Computed values

- amorphous InGaZnO4 of low density (5.24 g/cm³), H atom (neighbours Ga at 1.59 Å (which has 3 O), Zn at 2.03 Å (3 O); nearest O at 2.82 and 2.86 Å) at an O vacancy holding two H (charge +2; as one H on metal and a hydroxyl; the missing O was bonded to 2 Ga and 1 Zn; nearest metals Ga at 1.8 Å, Zn at 2.0 Å, Ga at 2.7 Å, Zn at 3.1 Å and Zn at 3.6 Å): LAK on r²SCAN geometries (remark: such values missed their lab check, which had only other elements; a learned potential made the glass) ²H quadrupolar coupling constant (C_Q) 0.075 MHz, asymmetry η$_{Q}$ of the quadrupole coupling tensor 0.16